First-principles data

Q: What does transition-state theory with Eckart tunneling on r2SCAN-D4//ωB97X-D3(BJ) give for the ligand redistribution RhCl(CO)2(g) + SiH2Cl2(g) → RhH(CO)2(g) + SiHCl3(g) (remark: not checked against measurements; overstated, as the saddle lies below the reactants)?
A: The log10 of the rate constant in cm³ molecule⁻¹ s⁻¹ (100 °C, high-pressure limit) is -9.8, the log10 of the rate constant in cm³ molecule⁻¹ s⁻¹ (200 °C, high-pressure limit) is -10.1, the log10 of the rate constant in cm³ molecule⁻¹ s⁻¹ (300 °C, high-pressure limit) is -10.8 and the log10 of the rate constant in cm³ molecule⁻¹ s⁻¹ (400 °C, high-pressure limit) is -11.4.

Task: estimate the rev-vdW-DF2 result for the reaction 3 Mo(s) + HCOOH(g) → Mo2C(s) + MoO2(s) + H2(g) (remark: not checked against measurements).
Answer: electronic reaction energy -2.92 eV, reaction free energy with each gas at 1 bar (200 °C) -2.76 eV, reaction free energy with each gas at 1 bar (300 °C) -2.68 eV and reaction free energy with each gas at 1 bar (400 °C) -2.61 eV

Q: What does r2SCAN give for a Ga atom (neighbours O at 1.82, 1.84 and 1.85 Å; H at 1.70 Å; nearest metal Zn at 2.95 Å; 1.7 Å from the defect) at an O vacancy holding one H (charge +1; as H on metal; the missing O was bonded to 1 In, 1 Ga and 2 Zn; nearest metals Ga at 1.9 Å, Zn at 2.0 Å, Zn at 2.4 Å, In at 2.8 Å and Zn at 3.6 Å) in amorphous In-Ga-Zn oxide (In:Ga:Zn = 1:3:6) (remark: not checked against measurements; a learned potential made the glass; without the cell's charged background, about 0.2 eV higher per unit of positive charge; with the core hole its sign may differ)?
A: The initial-state Ga 1s binding-energy shift (relative to its element's mean in the defect-free film) is 0.63 eV and the initial-state Ga 1s binding-energy shift (relative to the same atom without the defect) is 0.65 eV.

Task: estimate the r2SCAN+rVV10 result for a single Mo adatom on Ru(0001) with 0.25 ML Cu substituted into the top layer (remark: this method missed its lab check on metal adatoms; the program warned about an electronic state; the slab's magnetism may be an artefact; the added element's arrangement is assumed).
Answer: adsorption energy from the free atom (negative if bound) -5.186 eV

Task: estimate the HSE06 on r2SCAN geometries result for a Zn atom (neighbours O at 1.97, 2.00 and 2.07 Å; nearest metal Zn at 2.86 Å; 1.85 Å from the defect) at an O vacancy (charge +1; the missing O was bonded to 4 Zn; nearest metals Zn at 1.8 Å, Zn at 1.8 Å, Zn at 1.9 Å, Zn at 2.1 Å and Ga at 3.4 Å) in amorphous multicomponent oxide with In, Ga and Zn cations in a mole ratio of 5:1:6 (remark: a learned potential made the glass; it may ionize in a larger cell; this form is never the stable one in HSE06).
Answer: net s spin on the atom (in its PAW sphere) 0.023 electrons, net p spin on the atom (in its PAW sphere) 0.020 electrons and net d spin on the atom (in its PAW sphere) 0.012 electrons

Task: estimate the transition-state theory on ωB97M-V//r2SCAN+rVV10 result for the reaction O-[C4H12NSi]* + Ru(EtCp)2 → O-Ru(EtCp)* + [C4H12NSi]EtCp (Ru(EtCp)2 = bis(ethylcyclopentadienyl)ruthenium) at a full inhibitor layer of bis(dimethylamino)dimethylsilane (bound by SiMe2(NMe2)2 + H* → SiC4H12N* + C2H7N; 3.1 per nm²), less one molecule per cell, on amorphous Ta2O5 with 4.7 OH/nm² (1.27 nm² supercell, gas pressure 10 Pa) (remark: not checked against measurements; from a constrained structure, not a true saddle; one patch of a glass that a learned potential made; the slab has a lower form; with estimated vibrations).
Answer: log10 of the rate constant of the reaction from the adsorbed state in s⁻¹ (250 °C) -37.5

Task: estimate the r2SCAN+rVV10 result for the etch step (*Si)2(*SiH)GeF + HF(g) + H2O(g) → (*Si)2GeF2 + *SiH2 + H2O(g) (HF breaking the Ge-Si dimer bond, with H2O as the proton's relay) on Si0.5Ge0.5(100)-(2×1), with one H on each dimer atom (site with one Ge atom initially bonded to one F (1.76 Å) and three Si (2.40, 2.41, 2.45 Å), 1.22 nm² surface cell) (remark: one random arrangement of the alloy).
Answer: zero-point correction to the activation barrier (from the adsorbed state) -0.09 eV, zero-point correction to the transition-state energy (relative to the separated reactants) 0.09 eV, zero-point correction to the co-adsorption energy of both molecules before reaction 0.18 eV and zero-point correction to the reaction energy (from the separated reactants to the separated products) 0.02 eV

Task: estimate the r2SCAN with HSE06 band edges result for a Pd_{Al} center in AlN (under the most favourable growth conditions for the dopant, Δμ_Pd = -0.13 eV and Δμ_Al = -2.23 eV relative to the elemental phases) (remark: an unsure finite-size correction; not checked against measurements).
Answer: formation energy with Fermi level at valence band top (charge -3) 16.24 eV